Calculations on monoclinic ordered Sn0.5Ge0.5 [P21] with hybrid DFT (HSE06) yield a formation energy from the elements of 0.15 eV atom⁻¹.
With BEEF-vdW, we obtain for the orthorhombic ordered Cd0.5Zn0.5O (010) surface [Cmc21] (12.6 Å thick film) (remark: doubtful: it includes the strain energy of another functional's geometry) an E_surf of 1.06 J/m².
With DFT (r2SCAN), we obtain for the tetragonal La-Ag-Al compound LaAg2Al2 (100) surface [P4/nmm] (6.6 Å thick film) a workfunction of 3.58 eV.
With SOGGA11, we obtain for Cd substituting for Ag in AgGaPtO4 [Imma] (1 in 4) (remark: doubtful: the moment doesn't fit the electron count, so bands are partly filled on this k-mesh) a M_tot per cell of 0.659 Bohr magnetons and a highest spin magnetic moment among all atomic sites of 0.170 Bohr magnetons.
With PET-OMat-S (machine-learned potential), we obtain for Sc6ZnSe5 [C2/m] an incompressibility of 73 GPa.
With DFT (r2SCAN), we obtain for a thin film exposing the (001) face of Nb-Rh-Pt compound NbRhPt3 (~8 Å thick ({110} of the parent tetragonal lattice), outermost Nb replaced by V) a DOS near E_F (about ±0.2 eV) of 0.870 states/eV per atom.
With DFT (r2SCAN), we obtain for the orthorhombic Fe-Co-Ni compound FeCo6Ni2 (010) surface [Immm] (11.0 Å thick film) an E_surf of 2.57 J/m².
Calculations on monoclinic Ba2Pd2LiAgZn2 [Pm] with hybrid DFT (HSE06) yield a DOS near E_F (about ±0.4 eV) of 0.403 states/eV per atom and an enthalpy of mixing ΔH_mix from the R3m end members BaPdAgZn and BaPdLiZn of -6.910 meV/atom.